Computed values

Task: estimate the r2SCAN result for Cu<sub>2</sub>ThO<sub>4</sub> in I4<sub>1</sub>/a, no. 88.
Answer: largest atomic moment 0.60 μB, magnetisation 0.00 T and lead of parallel spins over the best other order -14 meV per magnetic atom

Q: What does r²SCAN+rVV10 give for CdMn2O8 in P-3m1?
A: The volume is 13.4 Å³ per atom.

Task: estimate the PBE result for HfReBN in Cmcm, no. 63.
Answer: volume 10.9 Å³ per atom

Q: What does r²SCAN+U give for Mg<sub>3</sub>Al<sub>2</sub>O<sub>6</sub> in C2/m, no. 12?
A: The volume is 9.2 Å³ per atom.

Task: estimate the PBE result for Cu<sub>3</sub>PdNbS<sub>4</sub> in P-42m, no. 111.
Answer: density 5.15 g/cm³, energy above competing phases 112 meV/atom and cohesive energy 4.18 eV/atom

Task: estimate the r²SCAN+rVV10 result for Au<sub>2</sub>ICl in Amm2, no. 38.
Answer: energy of formation -0.10 eV per atom

Q: What does r²SCAN+D4 give for (ICl<sub>3</sub>O)(Cl<sub>2</sub>) in Cm, no. 8?
A: The calculated band gap is 2.03 eV.

Q: What does r²SCAN+U give for cobalt(II) oxide (CoO) in P4<sub>2</sub>/mmc, no. 131?
A: The energy of formation is -1.18 eV per atom.
In experiments on CoO (cubic, Fm-3m), the formation enthalpy is -239.3 kJ/mol (298 K).

Q: What does r2SCAN give for SrCaCu in Pnma?
A: The width of the middle 80% of the filled Cu d states is 0.20 eV.

Task: estimate the PBE result for LuPtAl<sub>2</sub> in Cmcm, no. 63.
Answer: density 9.53 g/cm³, energy above competing phases -24 meV/atom, cohesive energy 5.12 eV/atom and states at Fermi level 0.36 per eV per atom

Task: estimate the HSE06 result for O<sub>2</sub>H<sub>5</sub>Br in Pm, no. 6.
Answer: calculated band gap 5.60 eV

Q: What does PBE give for V<sub>3</sub>SiB<sub>5</sub> in Cmcm, no. 63?
A: The volume is 8.6 Å³ per atom.

Q: What does r2SCAN give for K<sub>4</sub>HgO<sub>3</sub> in C2/m, no. 12?
A: The energy of formation is -1.14 eV per atom.

Task: estimate the PBE result for Sc<sub>3</sub>TiFe<sub>2</sub>Si<sub>4</sub> in Cm, no. 8.
Answer: density 4.31 g/cm³, energy above competing phases 44 meV/atom, cohesive energy 5.31 eV/atom and states at Fermi level 0.89 per eV per atom

Q: What does r²SCAN+rVV10 give for RbGaS<sub>3</sub> in P2<sub>1</sub>/c, no. 14 (remark: the crystal is unstable)?
A: The energy given off on taking up O2 is 4.74 eV per molecule.

Task: estimate the r²SCAN, of the electrons alone, at long wavelengths result for aluminum oxychloride (AlOCl) in Pmmn, no. 59.
Answer: refractive index 1.712 and birefringence 0.124